## 1:2 ordered perovskite Ba3MgNb2O9, pressurized to 10 GPa
WC results
hole mass (harmonic mean over directions): 1.157 m_e

## TaRuIrCo (Pmmm), uniaxial [100] strain of +1.6%, laterally clamped
MS2 results
calculated band gap: 0.0 eV